DFT results

We ran r2SCAN on BBi<sub>2</sub>O<sub>5</sub> [Cmc2<sub>1</sub>] and found that its calculated band gap is 0.00 eV.